WC-type RuB by DFT (LDA) → density of states within about 0.2 eV of the Fermi level 0.270 states/eV per atom, mean Fermi velocity 6.731 10⁵ m/s
Hg2Cd3Te5 (space group R3m), -1% biaxial strain in the (11-20) plane by BLYP+D3(BJ) → volume 34.7 Å³/atom